rev-vdW-DF2 run on Pd substituting for one Ni atom at a depth of 0.5 Å in Ni/Si-terminated NiSi(111), axes b < a < c finished: height of Pd relative to the top atomic plane of the clean surface = -0.35 Å, distance of Pd from the ideal lattice position = 0.19 Å, nearest Pd–Si separation = 2.41 Å, nearest Pd–Ni separation = 2.68 Å, Bader net atomic charge Q(Pd) = -0.69 e, max. host atom displacement = 0.27 Å
rev-vdW-DF2 run on one Pd atom replacing one Al atom 2.8 Å under the Al-terminated (100) face of RuAl finished: height of Pd relative to the top atomic plane of the clean surface = -2.79 Å, distance of Pd from the ideal lattice position = 0.02 Å, nearest Pd–Ru separation = 2.61 Å, nearest Pd–Al separation = 2.81 Å, Bader net atomic charge Q(Pd) = -0.36 e, max. host atom displacement = 0.04 Å
rev-vdW-DF2 run on substitutional Pd on one Si site 2.5 Å below the Si-terminated (112) surface of tetragonal MoSi2 finished: height of Pd relative to the top atomic plane of the clean surface = -2.30 Å, distance of Pd from the ideal lattice position = 0.22 Å, nearest Pd–Si separation = 2.41 Å, nearest Pd–Mo separation = 2.69 Å, Bader net atomic charge Q(Pd) = -0.72 e, max. host atom displacement = 0.29 Å
rev-vdW-DF2 run on one palladium atom replacing silicon in the outermost plane of the silicon-terminated (111) face of TiSi2 in the C54 structure, axes a < b < c (remark: the clean surface is partly reconstructed; metastable, as the impurity lies lower away from the site) finished: height of Pd relative to the top atomic plane of the clean surface = 0.15 Å, distance of Pd from the ideal lattice position = 0.16 Å, nearest Pd–Si separation = 2.41 Å, nearest Pd–Ti separation = 2.63 Å, Bader net atomic charge Q(Pd) = -0.76 e, max. host atom displacement = 0.09 Å
rev-vdW-DF2 run on single Pd-for-Sc substitution 0.2 Å under the mixed Al–Sc termination of Al3Sc(111) finished: height of Pd relative to the top atomic plane of the clean surface = -0.55 Å, distance of Pd from the ideal lattice position = 0.52 Å, nearest Pd–Al separation = 2.52 Å, Bader net atomic charge Q(Pd) = -1.89 e, max. host atom displacement = 0.13 Å